Calculated properties

When the aqueous cleavage of the Si-O bond of Si(CH3)(OH)2-OSiH3 (a cluster model of a low-k organosilicate) by water (helped by NH4⁺) (3 added explicit waters, c(etchant) = 1 mol/L, along the associative path) is calculated with PBE0-D3(BJ)/SMD//B3LYP-D4 (remark: this method missed its lab check; the change with temperature is unreliable), the log10 of the Eyring rate constant per bond (s⁻¹) at 80 °C and 1 M etchant is -4.5.
We ran r2SCAN ΔSCF on an O atom (neighbours Ga at 1.89 Å (which has 3 O), Zn at 1.99 Å (4 O), Zn at 2.01 Å (4 O), Ga at 2.34 Å (5 O); 1.63 Å from the defect) at an O vacancy holding one H (charge -1; as H on metal; the missing O was bonded to 2 Ga and 2 Zn; nearest metals Zn at 2.0 Å, Ga at 2.0 Å, Zn at 2.0 Å, Ga at 2.4 Å and Zn at 3.3 Å) in amorphous InGaZnO4 (remark: not checked against measurements; a learned potential made the glass; metals trap two of the electrons, and in HSE06 such forms are almost never as stable as charge +1; without the cell's charged background, about 0.2 eV higher per unit of positive charge) and found that its O 1s core-level shift (CLS) from the mean O binding energy in the pristine film is -0.63 eV.
We ran PW6B95-D3(BJ)//ωB97X-D3(BJ) on the product complex of the gas-phase reaction MoCl5 + Si(NH2)4 → Mo(NH2)Cl4 + SiCl(NH2)3 (doublet; second reactant: a molecular model of an amino group; surface modeled: silicon nitride) (remark: not checked against measurements) and found that its enthalpy relative to the separated reactants at 298 K is -136.3 kJ/mol.
We ran r2SCAN+rVV10 on a vacancy of B beside a vacancy of N in free-standing monolayer h-BN (remark: the carrier is lower when delocalised; the conduction band edge is a weakly bound state; such values missed their lab check) and found that its (+1/0) donor level below the conduction band is 5.99 eV.
We ran r2SCAN-D4//ωB97X-D3(BJ) on the ionizing electron–Ru(CO)4(PH3) collision in the gas phase that yields the Ru(CO)3(PH3) cation, a neutral CO fragment and 2 free electrons (remark: not checked against measurements) and found that its thermochemical threshold at 0 K is 8.67 eV.
When the gas-phase dissociative ionization e⁻ + InCl2I → InCl2 + I⁺ + 2 e⁻ is calculated with CCSD(T)//ωB97X-D3(BJ) (remark: not checked against measurements), the thermochemical threshold at 0 K is 12.86 eV.
When Ti at the coincidence interface of Mo(110) with TiN(001) (substituting on the most open Mo site, one solute atom per 0.84 nm², matched at 12:10 surface cells, rotated by 26.2°, TiN strained by -1.9% and -4.1%) is calculated with r2SCAN (remark: not checked against measurements; an idealized interface, with no sites tried inside the TiN), the energy change on moving the solute from a substitutional site in bulk Mo to the segregation site is 0.00 eV.
When silicon oxidation by aqueous H2O2 in the cluster approximation (Si-Si bond of SiH(SiH3)2-SiH3) (with 3 extra water molecules treated explicitly, 1 mol L⁻¹ etchant, oxidation via a multistep mechanism) is calculated with ωB97M-V/SMD//B3LYP-D4 (remark: this method missed its lab check; the change with temperature is unreliable), the ΔG‡ at 80 °C (maximum rise in G from the reactants or any prior minimum) is 143.4 kJ/mol and the log10 of the Eyring rate constant per bond (s⁻¹) at 80 °C and 1 M etchant is -8.3.
We ran r2SCAN+rVV10 on r2SCAN geometries on the recoil ejection of SiF from the surface of Si(111), with one H on each top Si atom, then modified (H replaced by F: 0.9 per nm²) (kick along the outward normal to the group SiF as a whole, which has 3 Si-Si bonds to the surface and whose Si lies 1.63 Å below the highest atom, 1.15 nm² cell at 0 K) (remark: the same calculation in r2SCAN missed its lab check on differences between elements' cohesive energies) and found that its energy cost of removing a neutral SiF group with both fragment and surface held rigid is 6.46 eV.
When polar orthorhombic (Pca21) ZrO2 with Ga on 12.5% of the cation sites and compensating vacancies on 3.12% of the O sites (zero stress, single Zr28Ga4O62 SQS, homogeneous polarization switching via Pbcm, O ions crossing the cation planes) is calculated with HSE06 on r2SCAN+rVV10 geometries (remark: the polar phase is strongly distorted; includes an atom's hop to another site), the theoretical electronic band gap (at the transition state) is 5.04 eV.
We ran PBEsol on diffusion of interstitial hafnium in CuAu-type In0.5Ga0.5As (an ordered alloy, path: the lowest for long-range travel within one plane, charge +2) (remark: not checked against measurements) and found that its migration energy ΔEm is 0.94 eV.
We ran HSE06 on r2SCAN geometries on a Zn atom (bonded to 4 O; 3.36 Å from the defect) at interstitial H (charge -1; as H on metal; nearest metals In at 1.9 Å, In at 2.1 Å, In at 2.9 Å, In at 3.0 Å and Zn at 3.4 Å) in In-Ga-Zn oxide (amorphous, 4:1:1 metal atomic ratio) (remark: such values missed their lab check; a learned potential made the glass; usually not the lowest form at this charge) and found that its C_Q(⁶⁷Zn) is 32.5 MHz.
When the gas-phase dissociation SiF3(OEt) → SiF2(OEt) + F is calculated with ωB97M-V//ωB97X-D3(BJ) (remark: not checked against measurements), the BDE at 0 K is 7.06 eV.
We ran r2SCAN+rVV10 + spin-orbit coupling on Cu_Mo point defect in suspended monolayer 2H-MoS2 (remark: such values missed their lab check) and found that its (−1/−2) double acceptor level above the valence band is 2.16 eV, its (−1/−2) double acceptor level below the conduction band is -0.43 eV and its charge-state transition energy E(-1/-2) on the absolute vacuum scale is -3.97 eV.
When RuO4 adsorbed on a full inhibitor layer of pivalic acid (bound by tBuCOOH + NH2* → C5H9O2* + NH3; 3.4 per nm²), less one molecule per cell, on amorphous Si3N4 with 4.3 NH2 and 4.3 NH per nm² (1.16 nm² cell, gas at 10 Pa) is calculated with transition-state theory on rev-vdW-DF2//r2SCAN+rVV10 (remark: not checked against measurements; one patch of a glass that a learned potential made; the slab has a lower form; with estimated vibrations), the log10 θ_mol,eq (fractional, non-reactive) at 250 °C is -6.5.
When the gas-phase dissociative electron attachment e⁻ + SnMe3(OH) → SnMe3 + OH⁻ is calculated with ωB97M-V//ωB97X-D3(BJ) (remark: not checked against measurements), the thermochemical threshold at 0 K is 2.38 eV.